Computed values

Sc3SiS2 (space group C2/m), substitutional Ti on the Sc site (site 1 of 2), 1 out of 15 by r²SCAN+SOC → density of states within about 0.4 eV of the Fermi level 0.351 states/eV per atom
ScPd2Ni (space group P4/mmm) by HISS (remark: doubtful: the run may have ended in a false, metastable or unconverged electronic or spin state) → density of states within about 0.4 eV of the Fermi level 0.392 states/eV per atom, spin polarisation near the Fermi level -62.18 %, largest spin moment on one atom 0.642 μB
MnFeAu8Zn6 (space group I4/mmm) by r2SCAN → density of states within about 0.4 eV of the Fermi level 0.304 states/eV per atom, spin polarisation near the Fermi level -17.75 %, largest spin moment on one atom 4.159 μB, energy of mixing from MnAu4Zn3 and FeAu4Zn3 in the P4/mmm structure -1.972 meV/atom
ZrB2 (space group P-3m1) by sX-LDA → density of states within about 0.4 eV of the Fermi level 0.085 states/eV per atom
PdAg5 (space group Cmmm), substitutional Ni on the Pd site, 1 out of 6 by PBEsol → density of states within about 0.4 eV of the Fermi level 0.323 states/eV per atom
TiAl2 (space group C2/m), substitutional Cd on the Ti site, 1 out of 18 by HSE06 → density of states within about 0.4 eV of the Fermi level 0.337 states/eV per atom
SrFe2PAs (space group I4mm), substitutional Ga on the As site, 1 out of 5 by r2SCAN → density of states within about 0.4 eV of the Fermi level 0.676 states/eV per atom
MnFe6Ga6 (space group Immm), neutral Ga-site vacancy (6-fold site), calculated in a cell of 26 atoms by r2SCAN → density of states within about 0.4 eV of the Fermi level 0.424 states/eV per atom, spin polarisation near the Fermi level -24.18 %, net spin moment of the cell 31.52 μB, largest spin moment on one atom 3.650 μB
IrIn2O6 (space group Pnnm), neutral In-site vacancy, calculated in a cell of 36 atoms by PBEsol → density of states within about 0.4 eV of the Fermi level 0.527 states/eV per atom
Rh3Sn (space group P6_3/mmc) by HSE06 → density of states within about 0.4 eV of the Fermi level 0.550 states/eV per atom
Rh2Pd (space group I4/mmm), Cu substituting for Rh, 1 in 18 by r²SCAN+rVV10 → density of states within about 0.4 eV of the Fermi level 1.517 states/eV per atom
Ag3Cu4 (space group P1), neutral Cu vacancy (next to 5 Ag and 7 Cu), 35-atom cell by r2SCAN → density of states within about 0.4 eV of the Fermi level 0.282 states/eV per atom